Simulation summary

## AgGaTe2 (space group I-42d)
r2SCANh results
computed maximum gap around the Fermi energy: 1.288 eV
computed gap between the highest occupied and lowest unoccupied levels: 1.288 eV
experiment: band gap = 1.32 eV (chalcopyrite, 300 K)

## GaAg2BaGe (100) surface (space group P4/nmm), d_slab = 9.1 Å
HSEsol results
computed energy band gap: 0.0 eV